Sc3ZrSn2N2 (P3m1)
functional: r²SCAN
average DOS within approximately ±0.4 eV of the Fermi level: 0.377 states/eV per atom

Ba2As(100) surface (I4/mmm), 4.9 Å thin film
functional: PBEsol
average nearest-neighbor distance ⟨dNN⟩: 3.242 Å
z_max − z_min of the slab's atomic positions: 4.894 Å
shortest interatomic distance: 3.203 Å

Mg4TaNbO9 (P3c1)
functional: MACE-MPA-0 (machine-learned potential)
enthalpy of formation: -2.92 eV atom⁻¹

TiW2NbO8(010) surface (Imm2), 3.4 Å thin film
functional: TM
remark: doubtful: it includes the strain energy of another functional's geometry
surface energy σ: 1.32 J m⁻²